Calculated properties

ordered Zr<sub>0.375</sub>Hf<sub>0.625</sub>Si [Pm, #6], on the lattice of Zr3Ti5Si8 | WC | density of states within about 0.4 eV of the Fermi level: 0.255 states/eV per atom
C<sub>10</sub>H<sub>8</sub>Cl<sub>2</sub>AgI<sub>2</sub>N<sub>2</sub> [P-1, #2], -3.6% biaxial strain in the (001) plane | v2-sregTM | density of states within about 0.4 eV of the Fermi level: 0.110 states/eV per atom